## Nb₂CO (No. 166), neutral interstitial nitrogen (Nᵢ), supercell size: 28 atoms, reference: pure elements
GGA-PBEsol results
ΔE_f: -0.33 eV